Simulation summary

formula, space group, system, functional, remark, A_iso(⁸⁹Y) [MHz], ⁸⁹Y dipolar hyperfine coupling constant T (A∥ = A_iso + 2T) [MHz]
α-aluminum oxide, "R-3c, No. 167", "N_O-Y_Al complex, charge 0, spin 1/2, about C1 symmetry, nucleus: Y with 5 O at 2.06 to 2.28 Å and 1 N at 2.31 Å, part of the defect, 2.31 Å from the atom with the most spin", DD-PBE0 on HSE06 geometries, the isotropic part lacks core polarization, -31.4, -6.99
monoclinic zirconium dioxide, "P21/c, No. 14", "Mg_Zr-Y_Zr complex, charge 0, spin 1/2, about C1 symmetry, nucleus: Y with 7 O at 2.17 to 2.40 Å, part of the defect, 3.23 Å from the atom with the most spin", DD-PBE0 on HSE06 geometries, the isotropic part lacks core polarization, -1.46, -0.93
cubic yttria, "Ia-3, No. 206", "Co_Y center, charge -2, spin 1, on the Y site with 6 O at a mean 2.28 Å, about C1 symmetry, nucleus: Y with 6 O at 2.23 to 2.36 Å, 3.27 Å from the atom with the most spin", DFT-HSE06, hardly checked against measurements for such a metal; the isotropic part lacks core polarization, 3.38, 0.41
HfO2, Pca21, "Y on Hf's site next to interstitial H, charge -1, spin 1/2, about C1 symmetry, nucleus: Y with 7 O at 2.19 to 2.36 Å and 1 H at 2.39 Å, part of the defect, 2.39 Å from the atom with the most spin", DFT-HSE06, this charge is never the stable one; the electron may be partly the host's own; the isotropic part lacks core polarization, 4.98, 0.09
hafnium orthosilicate (HfSiO4), "I41/amd, No. 141", "Si_Hf-Y_Hf complex, charge -2, spin 1/2, about C1 symmetry, nucleus: Y with 8 O at 2.18 to 2.39 Å, part of the defect, 3.2 Å from the atom with the most spin", r2SCAN on HSE06 geometries, the isotropic part lacks core polarization, -1.06, -0.14
alpha-quartz germania, -, "Si_Ge-Y_Ge complex, charge 0, spin 1/2, about C1 symmetry, nucleus: Y with 6 O at 2.04 to 3.06 Å, part of the defect, 2.48 Å from the atom with the most spin", DD-PBE0 on HSE06 geometries, "a lower, rearranged state exists; the isotropic part lacks core polarization", 4.84, 0.06
HZO (HfZrO4), "Pc, No. 7", "Sr_Hf-Y_Hf complex, polar orthorhombic phase, Hf and Zr in alternate (001) planes, charge 0, spin 1/2, about C1 symmetry, nucleus: Y with 8 O at 2.11 to 2.53 Å, part of the defect, 4.35 Å from the atom with the most spin", PBEsol on HSE06 geometries, "a lower, rearranged state exists; the isotropic part lacks core polarization", 0.13, -0.55